Calculated properties

| compound | space group | system | method | remark | result |
|---|---|---|---|---|---|
| GaLaCaSi | Amm2 | - | r²SCAN | - | bulk modulus 56 GPa |
| Pb2OF2 | P42/nmc | on the lattice of Sn2OF2 | LDA | - | mean electron mass 0.44 m_e |
| ZnCo4Si3 | R3 | -2.4% biaxial strain in the (0001) plane, other dimensions held | PBEsol+DMFT | - | largest lasting moment of a d shell in the paramagnet 0.217 μB; largest instantaneous moment of a d shell 1.322 μB; mass enhancement of the quasiparticles 1.401 |
| TiAlCu3 | R-3m | R-3m order with 57% unlike pairs | BEEF-vdW | doubtful: it includes the strain energy of another functional's geometry | energy of formation -0.1 eV/atom |
| BiMnCsCl6 | P312 | - | PET-OMat-S (machine-learned potential) | without LO-TO splitting | top optical phonon 245 cm-1 |
| Cd3BeMg2Te6 | P3m1 | - | LDA | doubtful: it includes the strain energy of another functional's geometry | energy of formation -0.5 eV/atom |
| Li2ScRuO6 | Fm-3m | - | PBEsol | - | density of states within about 0.2 eV of the Fermi level 0.313 states/eV per atom |
| AuV | Pm-3m | - | TM | - | volume 16 Å³/atom |
| LaY3Zn3Ga | R-3m | R-3m order with 50% unlike pairs | HSE06 | doubtful: it includes the strain energy of another functional's geometry | energy relative to the R3m order with 50% unlike pairs -8.527 meV/atom |
| H8Co3P2O12 | P21/c | - | HSE06 | - | volume 9 Å³/atom |
| NiZrGe | P4/nmm | - | PBEsol | - | energy of formation -0.8 eV/atom |
| ordered Hf0.8Zr0.2Fe | P4/mmm | - | PBEsol | - | elastic constant C33 344.3 GPa; elastic constant C44 63.36 GPa; Poisson's ratio (Hill average) 0.306; longitudinal speed of sound in a polycrystal 4.949 km/s; transverse speed of sound in a polycrystal 2.616 km/s; elastic Debye temperature 353.5 K |
| 27H-carborundum | - | +0.5% biaxial strain in the (0001) plane | MACE-MPA-0 (machine-learned potential) | - | energy relative to the unstrained cell 0.940 meV/atom; mean in-plane stress, positive in tension 2.832 GPa |
| Al4Co2Sc3 | P-6 | spins ferromagnetic | optB86b-vdW | doubtful: it includes the strain energy of another functional's geometry | energy of formation -0.5 eV/atom |
| HfNbGaC | P-6m2 | - | HSE06 | - | density of states within about 0.2 eV of the Fermi level 0.240 states/eV per atom; shear modulus (Hill average) 113.2 GPa; Young's modulus (Hill average) 278.9 GPa; elastic constant C11 321.3 GPa; elastic constant C12 99.01 GPa; elastic constant C13 110.5 GPa |
| Mo3Ta | Immm | -2% uniaxial strain along [001] | optB88-vdW | - | calculated band gap 0.0 eV |
| Al5Nb | R32 | - | PBEsol | - | density of states within about 0.2 eV of the Fermi level 0.242 states/eV per atom; shear modulus (Hill average) 84.96 GPa; Young's modulus (Hill average) 203.2 GPa; elastic constant C11 201.7 GPa; elastic constant C12 52.15 GPa; elastic constant C13 58.96 GPa |
| La4SnPTe2 | P2/m | - | PBEsol+SOC | - | density of states within about 0.2 eV of the Fermi level 0.392 states/eV per atom |
| Bi2RaO6 | P-31m | - | HSE06 | - | calculated smallest direct gap 2.799 eV; shear modulus (Hill average) 31.99 GPa; Young's modulus (Hill average) 84.26 GPa; elastic constant C11 161.4 GPa; elastic constant C12 86.21 GPa; elastic constant C13 42.11 GPa |
| ordered Cd0.5Hg0.5SnSe2 | P2/m | on the lattice of MgSn2HgSe4 | HSE06 | - | calculated band gap 0.0 eV |
| ordered Si0.5Sn0.5 | P-3m1 | +1% uniaxial strain along [11-20] | PBE0 | doubtful | calculated band gap 1.4 eV |
| ordered P2Te1.5S1.5 | Cm | - | LDA | - | calculated smallest direct gap 0.600 eV |
| potassium lead tribromide (KPbBr3) | R-3c | - | evGW0@r2SCAN | - | calculated band gap 3.9 eV |
| AgNb3Ta2 | Cmmm | - | PBEsol | - | energy of formation 0.1 eV/atom |
| Nb4CoPtAl6 | P-3m1 | - | r²SCAN | - | density of states within about 0.4 eV of the Fermi level 0.547 states/eV per atom |
| NbHfSi4C6 | Cm | - | PBEsol | - | energy of formation 0.0 eV/atom |
| Sn4Ru6Pd | P3m1 | - | LDA | - | density of states within about 0.4 eV of the Fermi level 1.022 states/eV per atom; largest spin moment on one atom 0.000 μB; spin polarisation near the Fermi level -3.16 % |
| Ti2TaNbCu2Al10 | I4/mmm | - | r²SCAN | - | energy of formation -0.3 eV/atom |
| BiInSb2S3Te3 | Cm | Cm order with 100% unlike pairs | r²SCAN | doubtful: it includes the strain energy of another functional's geometry | energy relative to the Pm order -8.878 meV/atom |
| zincblende beryllium monosulfide | F-43m | +1% biaxial strain in the (001) plane | LDA (VWN) | - | hole mass (harmonic mean over directions) 0.496 m_e |
| IrZnF6 | P-31c | - | SevenNet-0 (machine-learned potential) | - | volume 13 Å³/atom |
| In3CuSc2 | P3m1 | - | HSE06 | - | calculated band gap 0.0 eV |